Calculations on the gas-phase reaction ZnCl(O2CH) → ZnHCl + CO2 with transition-state theory on PBE0-D3(BJ) (remark: not checked against measurements) yield a log10 of the high-pressure-limit rate constant in s⁻¹ at 200 °C of -2.1, a log10 of the high-pressure-limit rate constant in s⁻¹ at 300 °C of 0.7 and a log10 of the high-pressure-limit rate constant in s⁻¹ at 400 °C of 2.6.

Calculations on the gas-phase reaction SiMe(OMe)3 → SiHMe(OMe)2 + HCHO with transition-state theory on CCSD(T)//PBE0-D3(BJ) (remark: not checked against measurements) yield a log10 of the high-pressure-limit rate constant in s⁻¹ at 200 °C of -22.2, a log10 of the high-pressure-limit rate constant in s⁻¹ at 300 °C of -16.1 and a log10 of the high-pressure-limit rate constant in s⁻¹ at 400 °C of -11.8.